Computed values

SnSi$_{6}$C (#156), neutral carbon-on-silicon antisite (site 2 of 6), 32 atoms per supercell | r2SCAN (remark: doubtful: the k-mesh, or the interpolation on it, may be too coarse) | mean density of states in a window of roughly ±0.4 eV centred on E$_{F}$: 0.150 states/eV per atom
Mo$_{3}$ZrS$_{6}$Te$_{2}$ (#44) | r2SCAN | mean density of states in a window of roughly ±0.4 eV centred on E$_{F}$: 0.409 states/eV per atom
Fe$_{11}$Si$_{5}$ (#221), bismuth incorporated on the iron sublattice (next to 8 Fe), sublattice concentration 1/22 | PET-OMat-S (machine-learned potential) | substitutional energy: 4.13 eV
Cs2AgAuCl2Br4 (I4/mmm), (100) surface, 15.1 Å film | PBEsol | electron affinity χ: 5.16 eV